With r²SCAN+rVV10, we obtain for Er2MgSe4 (space group Fd-3m, #227) a distance to the next valence band of 0.00 eV.